DFT results

## bixbyite In$_{2}$O$_{3}$, indium vacancy neighboring nitrogen substituting for oxygen, charge +1, spin 1/2, on the In site with 6 O at a mean 2.19 Å, about C1 symmetry, nucleus: In with 6 O at 2.12 to 2.30 Å, 3.04 Å from the atom with the most spin
HSE06 results
remark: this charge is never the stable one
C$_{Q}$(¹¹⁵In): 189 MHz
asymmetry parameter of the electric-field-gradient (EFG) tensor: 0.51
atomic spin population (Voronoi partitioning): 0.008 electrons
s-orbital spin population in the atom's PAW sphere: 0.004 electrons
l = 1 component of the spin population in the atom's PAW sphere: 0.004 electrons
integrated d spin density inside the atomic PAW sphere: 0.002 electrons